Nb6AgAu3 in Amm2 was studied in PET-OMat-S (machine-learned potential) (remark: without LO-TO splitting), where its highest-frequency Γ mode without LO–TO splitting equals 228 cm^-1.
A nanosheet of plutonium chloride (PuCl3) was studied in PBEsol (remark: without LO-TO splitting), where its highest-frequency Γ mode without LO–TO splitting equals 245 cm^-1.
Hg5Se3Te4Zn2 in R3m was studied in PET-OMAD-S (machine-learned potential) (remark: without LO-TO splitting), where its highest-frequency Γ mode without LO–TO splitting equals 215 cm^-1.
Within PBEsol, RbMg4As3 in P4/mmm (remark: without LO-TO splitting) is found to have a highest-frequency Γ mode without LO–TO splitting of 308 cm^-1.
Within PET-OMat-S (machine-learned potential), CaGd3Cd12 in P-6m2 (remark: without LO-TO splitting) is found to have a highest-frequency Γ mode without LO–TO splitting of 175 cm^-1.
Within PBEsol, Au2InSn4 in R-3m (remark: without LO-TO splitting) is found to have a highest-frequency Γ mode without LO–TO splitting of 140 cm^-1.
Within rVV10, SSe5Sn2Ti in P3m1 (remark: without LO-TO splitting) is found to have a highest-frequency Γ mode without LO–TO splitting of 271 cm^-1.
Pd2NiIn in P4/mmm was studied in HSE06 (remark: without LO-TO splitting), where its highest-frequency Γ mode without LO–TO splitting equals 205 cm^-1.
RhPd8 intermetallic in I4/mmm was studied in GFN1-xTB (tight binding) (remark: without LO-TO splitting), where its highest-frequency Γ mode without LO–TO splitting equals 164 cm^-1.
ordered CdS0.25Se0.25Te0.5 in C2/m was studied in PET-OMat-S (machine-learned potential) (remark: without LO-TO splitting), where its highest-frequency Γ mode without LO–TO splitting equals 170 cm^-1.
ordered HfIrCoIn0.5Ga0.5 in P-4m2 was studied in PET-OMat-S (machine-learned potential) (remark: without LO-TO splitting), where its highest-frequency Γ mode without LO–TO splitting equals 200 cm^-1.
Within PBEsol, FeCo3Al2 intermetallic in P4/mmm (remark: without LO-TO splitting) is found to have a highest-frequency Γ mode without LO–TO splitting of 394 cm^-1.